{"compound": "Al5La3O12 garnet", "method": "HSE", "computed least direct gap [eV]": 5.24, "density [g/cm³]": 5.21, "energy above competing phases [meV/atom]": 55}
{"compound": "RbGeIO6", "space_group": "P312", "method": "HSE", "computed least direct gap [eV]": 4.86, "computed band gap with spin-orbit coupling [eV]": 4.75, "density [g/cm³]": 4.47, "energy above competing phases [meV/atom]": 16}
{"compound": "Dy3Al5O12", "space_group": "Ia-3d", "method": "HSEsol", "remark": "4f levels left out", "computed band gap [eV]": 6.2}
{"compound": "Ti3MoIr", "space_group": "I4mm", "method": "r²SCAN", "bulk modulus [GPa]": 178}
{"compound": "CrIr5", "space_group": "Cmmm", "method": "r²SCAN", "density [g/cm³]": 20.13, "energy above competing phases [meV/atom]": 22, "cohesive energy [eV/atom]": 6.67, "states at Fermi level [per eV per atom]": 0.75}
{"compound": "Al8Ge", "space_group": "I4/mmm", "system": "O_i", "method": "revTPSS", "volume that one added O atom takes up [Å³]": 9.9, "change of the cell's net moment with one O atom added [μB]": 0.00}
{"compound": "Ni2B (dinickel boride)", "space_group": "I4/mcm", "system": "He_i", "method": "r²SCAN", "binding energy of one added He atom [eV]": -5.01, "volume that one added He atom takes up [Å³]": 6.9, "change of the cell's net moment with one He atom added [μB]": 0.00}
{"compound": "(0 0 1)-oriented Cu3Ca2O5 surface", "space_group": "Cmmm", "method": "r2SCAN+rVV10", "remark": "may be polar", "surface energy [J/m2]": 1.8}